DFT results

GW (G0W0 from HSE06) predicts that Mg2BaP2O8 in R-3 has a theoretical largest energy gap near the Fermi level of 8.796 eV and a theoretical energy gap between occupied and unoccupied states of 8.796 eV. HSE06 predicts that GaCoFeHf in F-43m has an average DOS within approximately ±0.4 eV of the Fermi level of 0.018 states/eV per atom. HSE06 gives ZnCd5S4TeSe in Pm a volume of 26.5 Å³ per atom. PBEsol predicts that the (001) surface of Hf2TiNi2 in Immm (4.2 Å film) has an average DOS within approximately ±0.2 eV of the Fermi level of 1.414 states/eV per atom. PET-OMAD-S (machine-learned potential) gives ZnPb3STeSe2 in Amm2 a VRH shear modulus G of 13.10 GPa, an aggregate Young's modulus Y (VRH) of 34.10 GPa, a highest Γ-point phonon frequency of the simulation cell of 223.8 cm⁻¹, a Poisson's ratio from the Hill-averaged bulk and shear moduli of 0.301, an aggregate compressional wave velocity VP of 2.512 km/s and a polycrystalline transverse sound velocity of 1.339 km/s. r2SCAN predicts that a neutral Pt-site vacancy (V_{Pt}) (12-fold site) in Ni3Pt4CoSi4 in Pm (24-atom cell) has an average outward breathing displacement of the defect's nearest neighbours of -0.104 Å and a maximum host-atom displacement of 0.190 Å. HSEsol predicts that a CuGe2P3(010) slab in Cc (5.7 Å film) has a theoretical band gap Eg of 0.00 eV. Experimentally, bulk CuGe2P3 (phase not stated) has a band gap of 0.9 eV (298 K). HSE06 predicts that a substitutional Rh dopant (Rh_{Au}) in face-centered cubic gold (1 in 27) (remark: doubtful) has a substitutional energy of 0.34 eV. WC predicts that Hf2Mo3Cr in R-3m has an average DOS within approximately ±0.4 eV of the Fermi level of 0.650 states/eV per atom. PBEsol predicts that a neutral Rh-on-V antisite (next to 8 V) in V8Rh in I4/mmm (27-atom cell) has an average DOS within approximately ±0.4 eV of the Fermi level of 0.970 states/eV per atom. TASK predicts that Sn3Si3N8 in Pm (remark: doubtful) has a directionally averaged hole effective mass (harmonic mean) of 2.240 m_0. r2SCAN+D3(BJ)-ATM gives a SnCd2GeAs4(100) slab in I-42m (11.8 Å film) a CBM depth below vacuum of 4.67 eV.